At the r2SCAN meta-GGA level, Sr2CuGa3Al4 (P-4m2) shows a nearest neighbours (Cu–Al) of 2.55 Å, a nearest neighbours (Ga–Al) of 2.55 Å and a nearest neighbours (Sr–Ga) of 3.31 Å.
According to r2SCAN meta-GGA, CsRb(IO3)2 (Pm) has a nearest neighbours (I–O) of 1.81 Å, a nearest neighbours (Rb–O) of 3.11 Å and a nearest neighbours (Cs–O) of 3.21 Å.